Simulation summary

PBEsol gives trigonal CsMgIrCl$_{6}$ [P312] an isotropic shear modulus μ (Hill approximation) of 8.55 GPa, an aggregate Young's modulus Y (VRH) of 22.43 GPa, an elastic stiffness constant C$_{11}$ of 37.93 GPa, an elastic stiffness constant C$_{12}$ of 14.93 GPa and an elastic stiffness constant C$_{13}$ of 12.29 GPa. PET-OMat-S (machine-learned potential) predicts that rhombohedral In$_{2}$Cu$_{3}$ [R-3m] has an isotropic shear modulus μ (Hill approximation) of 22.41 GPa, an aggregate Young's modulus Y (VRH) of 61.02 GPa, an elastic stiffness constant C$_{11}$ of 105.5 GPa, an elastic stiffness constant C$_{12}$ of 70.20 GPa, an elastic stiffness constant C$_{13}$ of 51.72 GPa and an elastic stiffness constant C$_{33}$ of 104.6 GPa.